Calculated properties

- Sc<sub>3</sub>MgGeN<sub>5</sub> [Pm]: DFT-r2SCAN mean atomic volume 11.6 Å^3/atom
- Al<sub>2</sub>FeTa [P3m1]: DFT-r2SCAN mean atomic volume 14.5 Å^3/atom
- PtGeO<sub>3</sub> [R-3]: DFT-r2SCAN mean atomic volume 18.3 Å^3/atom
- ScAsO4 [I41md]: DFT-r2SCAN mean atomic volume 10.6 Å^3/atom
- RuGaO<sub>3</sub> [P-1], no spin: DFT-r2SCAN mean atomic volume 10.2 Å^3/atom
- VGa<sub>2</sub>CoTe<sub>6</sub> [P3m1]: r2SCAN+rVV10 mean atomic volume 26.5 Å^3/atom
- TiSiB [Pmmm]: DFT-r2SCAN mean atomic volume 11.2 Å^3/atom
- Re<sub>3</sub>V<sub>2</sub>ScC<sub>4</sub> [P6<sub>3</sub>/mmc]: DFT-r2SCAN mean atomic volume 10.9 Å^3/atom
- PtO<sub>3</sub>H<sub>2</sub> [P2<sub>1</sub>2<sub>1</sub>2<sub>1</sub>]: DFT-r2SCAN mean atomic volume 8.5 Å^3/atom
- TiFe<sub>2</sub>BaO<sub>6</sub> [Cm]: r2SCAN+U mean atomic volume 11.9 Å^3/atom
- WInO<sub>3</sub> [Pn-3]: DFT-r2SCAN mean atomic volume 14.4 Å^3/atom
- IrInFeS<sub>5</sub> [P2/m]: HSE06+D3 mean atomic volume 18.7 Å^3/atom